DFT results

Compound & Case & Theory & Result \\
\hline
[Al(C$_2$H$_4$NO$_2$)(H$_2$O)$_4$]²⁺ dissolved in water & octahedral, singlet, ligand bound by 1 O on N and 1 carbonyl O, protonated at amide N; ligand, in any protonation state: acetohydroxamate & B3LYP-D4/C-PCM with 12 explicit outer waters & mean bond length from Al to the ligand's O on N 1.906 Å; mean bond length from Al to the ligand's carbonyl O 1.931 Å; mean aluminum–oxygen distance for inner-sphere water ligands 1.900 Å; number of hydrogen bonds accepted from the solute by outer-shell water molecules 9; number of HOH···solute hydrogen bonds from the outer waters 3 \\
aqueous [Al(NH2OH)(H2O)5]³⁺ & octahedral, singlet, ligand bound by 1 O on N, protonated at amine N; ligand, in any protonation state: hydroxylamine & B3LYP-D4/C-PCM with 12 explicit outer waters & mean bond length from Al to the ligand's O on N 1.871 Å; mean aluminum–oxygen distance for inner-sphere water ligands 1.911 Å; number of hydrogen bonds accepted from the solute by outer-shell water molecules 11; number of HOH···solute hydrogen bonds from the outer waters 1 \\